Computed values

With r2SCAN+U, we obtain for Mn3O2F4 (P21/c) a mean Bader charge (Mn) of 1.83 e, a mean Bader charge (O) of -1.17 e and a mean Bader charge (F) of -0.79 e.

Calculations on V₃Rh₂Pd₃ (Immm, orthorhombic) with r2SCAN+SOC yield a magnetic anisotropy constant of 0.36 MJ/m³ and a magnetic anisotropy energy of 0.084 meV per magnetic atom.

With DFT-r2SCAN, we obtain for RuIr6Cu (P4/mmm) a reflectance (450 nm) of 75 %, a reflectance (550 nm) of 76 %, a reflectance (633 nm) of 78 % and a reflectance (650 nm) of 79 %.

Calculations on Tl₃PaF₇ (Cm, monoclinic) with DFT-r2SCAN yield a magnetisation of 0.052 T.

Calculations on Ra3SrZn2W2O12 (R3m) with DFT-r2SCAN yield a calculated band gap of 3.42 eV.

With DFT-r2SCAN, we obtain for Y₂RuRh (Fm-3m, cubic) a permittivity at 633 nm (ε1) of -4.2 and a permittivity at 633 nm (ε2) of 8.8.

Calculations on YBi₂MnO₆ (P1, triclinic) with DFT-HSE06 yield a sizes of the largest moments within atomic spheres (Mn) of 3.33 μB.

With r2SCAN+rVV10 shifted to the HSE06 gap, we obtain for KC6OF5·2H2O (C2/c) an onset of direct absorption at 1 per μm of 4.91 eV, a calculated onset above band gap of 1.17 eV, an onset of direct absorption at 10 per μm of 4.95 eV, a direct absorption at 589 nm of 0.00 per μm and an efficiency of an ideal solar cell 0.5 μm thick by direct absorption of 0.0 %.